DFT results

ordered Sb2Se0.5Te2.5 (#1) | DFT-PBE | unit-cell parameter a 4.287 Å | b lattice parameter 7.425 Å | unit-cell edge length c 10.80 Å